First-principles data

r2SCAN with half a core hole gives an O atom (neighbours Zn at 1.95 Å (which has 4 O), Ga at 1.97 Å (4 O), Zn at 2.02 Å (4 O), Zn at 2.18 Å (5 O)) in amorphous phase of InGaZnO4 (3 K/ps quench) (defect-free, melt-quenched sample 2, broadened by 1 eV, energy scale aligned to the experimental peak of ZnO) (remark: not checked against measurements; a learned potential made the glass) a maximum cross-section σ_max of the 1st of 2 O K-edge absorption peaks of 1.18 Mb and a σ_peak (O K-edge, 2nd of 2 peaks) of 1.37 Mb. r2SCAN with a full core hole gives an O atom (neighbours Ga at 1.85 Å (which has 5 O), In at 2.01 Å (5 O), In at 2.25 Å (6 O)) in amorphous InGaO_x (In/Ga = 1/1) (defect-free, melt-quenched sample 1, broadened by 1 eV, energy scale aligned to the experimental peak of ZnO) (remark: not checked against measurements; a learned potential made the glass) a maximum cross-section σ_max of the 1st of 5 O K-edge absorption peaks of 0.78 Mb, a σ_peak (O K-edge, 2nd of 5 peaks) of 1.02 Mb, a peak absorption cross section σ_peak at the oxygen K edge (3rd peak out of 5) of 0.61 Mb, a σ_abs at the 4th of 5 O K-edge maxima of 0.57 Mb and a σ_abs at the 5th of 5 O K-edge maxima of 0.40 Mb. r2SCAN with a full core hole gives an O atom (neighbours In at 2.05 Å (which has 4 O), In at 2.07 Å (5 O), In at 2.08 Å (5 O)) in glassy In2O3 (defect-free, melt-quenched sample 2, broadened by 1 eV, energy scale aligned to the experimental peak of ZnO) (remark: not checked against measurements; a learned potential made the glass) a maximum cross-section σ_max of the 1st of 4 O K-edge absorption peaks of 0.86 Mb, a σ_peak (O K-edge, 2nd of 4 peaks) of 0.70 Mb, a peak absorption cross section σ_peak at the oxygen K edge (3rd peak out of 4) of 0.76 Mb and a σ_abs at the 4th of 4 O K-edge maxima of 0.37 Mb. r2SCAN with half a core hole predicts that an O atom (neighbours In at 2.10 Å (which has 6 O), In at 2.11 Å (6 O), In at 2.17 Å (6 O), Zn at 2.34 Å (5 O)) in amorphous indium gallium zinc oxide with an atomic ratio of In:Ga:Zn = 4:2:3 (defect-free, melt-quenched sample 2, broadened by 1 eV, energy scale aligned to the experimental peak of ZnO) (remark: not checked against measurements; a learned potential made the glass) has a maximum cross-section σ_max of the 1st of 3 O K-edge absorption peaks of 1.06 Mb, a σ_peak (O K-edge, 2nd of 3 peaks) of 1.03 Mb and a peak absorption cross section σ_peak at the oxygen K edge (3rd peak out of 3) of 0.37 Mb. LAK with a full core hole on r2SCAN geometries predicts that the mean spectrum of 8 random O atoms in amorphous indium gallium zinc oxide with an atomic ratio of In:Ga:Zn = 2:1:2 (defect-free, melt-quenched sample 2, broadened by 1 eV, energy scale aligned to the experimental peak of ZnO) (remark: not checked against measurements; a learned potential made the glass) has a maximum cross-section σ_max of the 1st of 2 O K-edge absorption peaks of 0.92 Mb and a σ_peak (O K-edge, 2nd of 2 peaks) of 0.79 Mb.